Simulation summary

reaction RuCl2(CO)3(g) + 1/3 Al(CH3)3(g) → Ru(s) + 1/3 AlCl3(g) + CH3Cl(g) + 3 CO(g) / RPBE//rev-vdW-DF2 (remark: this method missed its lab check, putting depositions too far uphill) / electronic reaction energy: 1.33 eV / reaction free energy with each gas at 1 bar (200 °C): -0.69 eV / reaction free energy with each gas at 1 bar (300 °C): -1.08 eV / reaction free energy with each gas at 1 bar (400 °C): -1.46 eV
interstitial O in amorphous InGaZnO4, at a site where it rests at charge 0 as a peroxide ion, with O bonded to Ga at 1.99 Å, Zn at 2.06 Å, In at 2.30 Å, and O bonded to Zn at 1.99 Å, Zn at 2.20 Å, Fermi level at the conduction band minimum, against ½O2 / r2SCAN meta-GGA (remark: a learned potential made the glass; not checked against measurements, and a related check on crystals missed; one site in one model; the holes would rather be in the valence band) / formation energy (charge 0): 0.94 eV
hydroxylated monoclinic HfO2(-111), with 2.3 terminal OH and 2.3 bridging OH per nm², band of the bend of CH bonded to two C (the 4th highest in wavenumber of 9 such; 2 modes per cell) at the reacting site after the step OH* + aniline → NHPh* + H2O, 1.3 nm² cell / rev-vdW-DF2 (remark: not checked against measurements; the product may have lower forms) / infrared intensity (per cell, field normal to the surface): 1.9 km/mol
substrate-free 1L-GaTe with one adsorbed F atom / dielectric-dependent range-separated hybrid r2SCAN / highest stable charge: 1 e / lowest stable charge: -1 e
c-Si, interstitial Nb, net magnetization 2 μB (q = +1), 1 μB (q = 0) / r2SCAN meta-GGA (remark: such energies were too low in their lab check) / vertical emission energy if radiative (electron capture at charge +1): 0.38 eV / vertical photoionization energy (electron release from charge 0): 0.52 eV / vertical emission energy if radiative (hole capture at charge 0): 0.26 eV / vertical photoionization energy (hole release from charge +1): 0.39 eV
2-atom Ag cluster on bare β-Si₃N₄(0001), lowest in energy among the flat-lying isomers / r2SCAN+rVV10 (remark: the surface is metastable, as it has a lower form; the flat form isn't level) / shortest Ag-Ag distance within the cluster: 2.87 Å / shortest distance to a surface N atom: 2.22 Å / net Bader charge on the cluster: 0.39 e / net Hirshfeld spin moment on the cluster: 0.0 μB / adhesion energy against the free cluster frozen in this shape (positive if bound): 3.66 eV
gas-phase reaction GeH3(iPr) → GeH2 + C3H8 / transition-state theory on CCSD(T)//PBE0-D3(BJ) (remark: not checked against measurements) / log10 of the high-pressure rate constant in s⁻¹ (200 °C): -13.1 / log10 of the high-pressure rate constant in s⁻¹ (300 °C): -8.4 / log10 of the high-pressure rate constant in s⁻¹ (400 °C): -5.1
a-SiO₂ with 4.1 OH/nm², etch step (*O)2Si(OH)2 + HF(g) → (*O)2SiF(OH) + H2O(g) (HF replacing OH), initial d(Si–O) = 1.60, 1.63, 1.64, 1.64 Å at one Si site, 1.45 nm² supercell / r2SCAN+rVV10 (remark: one patch of a glass that a learned potential made; one site of one small amorphous model; the surface is metastable, as it has a lower form) / Si-F distance at the transition state (a bond that the reaction forms): 2.11 Å / O-H distance at the transition state (a bond that the reaction forms): 1.11 Å / F-H distance at the transition state (a bond that the reaction breaks): 1.28 Å / Si-O distance at the transition state (a bond that the reaction breaks): 1.74 Å / lower bound on the transition state's imaginary frequency: 556 cm-1
the reaction MoCl4* + Si* → MoCl3* + SiCl* on Mo(110) precovered with 10.7 Si per nm², 1.12 nm² cell / harmonic transition-state theory on optB88-vdW//rev-vdW-DF2 (remark: the same calculation in rev-vdW-DF2 missed its lab check on clean surfaces' barriers; an adsorbed state may be short-lived; the saddle has no imaginary mode on a rigid slab; the surface itself rearranges; a lower minimum lies just before the saddle; may be too fast, as any rise to the separated fragments isn't counted) / log10 of the forward rate constant in s⁻¹ (200 °C, per site at unit coverages): 9.0 / log10 of the forward rate constant in s⁻¹ (300 °C, per site at unit coverages): 9.4 / log10 of the forward rate constant in s⁻¹ (400 °C, per site at unit coverages): 9.6
bare (100) surface of TiN, ordered monolayer of the phosphonic acid C4H11O3P (R-PO(OH)2 → RPO3* + H2, R = butyl), 3.74 molecules per square nanometre, with 1 in the computational cell / BEEF-vdW on rev-vdW-DF2 geometries (remark: not checked against measurements) / reaction energy per molecule (from the uncoated surface and the gas, negative if favourable): -2.53 eV / work function of the uncoated surface: 3.15 eV
TiSi (space group Pnma), (201) surface, outer planes as cut: Si/Si/TiSi/Ti at depths of 0.0/0.3/0.9/1.5 Å, axes: 6.5 × 3.6 × 5.0 Å / RPBE//rev-vdW-DF2 (remark: not checked against measurements) / surface energy (at mid-range chemical potentials): 1.98 J/m²
the gas-phase dissociation i-C4H10 → iBu + H, parent molecule: isobutane / ωB97M-V//ωB97X-D3(BJ) (remark: not checked against measurements) / bond dissociation energy at 0 K: 4.31 eV
the first intermediate in the aqueous cleavage of the Si-O bond of Si(OSiH3)2(OH)-OSiH3 (a cluster model of SiO2) by HF, 3 further explicit waters, etchant at 1 mol/L, associative path; at this point: adduct / ωB97M-V/SMD//B3LYP-D4 / Si-O Wiberg bond order (bond to the leaving group): 0.52 / intrinsic atomic orbital charge on the central Si: 1.90 e / intrinsic atomic orbital charge on the leaving O: -0.98 e / Si-F Wiberg bond order (new bond): 0.46
Ru(C₅H₅)(CO)₂Cl in the solid state, molecular solid crystallizing in P21/c, primitive cell containing 4 formula units / rev-vdW-DF2 (remark: this method missed its lab check on differences between like compounds) / change in zero-point energy on sublimation: -3.2 kJ/mol
gas-phase ion-pair formation e⁻ + RhCp(CO)(N2) → RhCp(CO)⁻ + N2⁺ + e⁻ / ωB97M-V//ωB97X-D3(BJ) (remark: not checked against measurements) / thermochemical threshold energy at 0 K: 15.45 eV
zirconium substituted on the hafnium site at the 180° domain wall on (100) in ferroelectric Pca2_1 HfO₂, with the tetragonal pattern reversed and the polar layers in register, charge 0, defect at (0, 0, 0) of the non-polar parent's cell, one defect per 51 Å² of wall, wall moving with oxygen crossing the cation plane / PBEsol on r2SCAN+rVV10 geometries (remark: not checked against measurements) / barrier for the wall to step through the defect (easier direction): 0.092 eV / barrier for the wall to step through the defect (harder direction): 0.110 eV / highest overall climb for the wall to pass the defect (easier direction): 0.132 eV / highest overall climb for the wall to pass the defect (harder direction): 0.136 eV / barrier for the same area of wall without the defect: 0.103 eV